Computed values

1. C vacancy near the SiO2/4H-SiC(1-100) interface, 4H-SiC region, 2.0 Å from interface no. 1, 4 Si in the site's first coordination shell: TASK (remark: one site in one model; the defect moves or rebonds away from this site; includes a wider rearrangement of the stack; the same calculation in HSE06 missed its lab check) transition level above valence band of 4H-SiC (+2/+1) 1.28 eV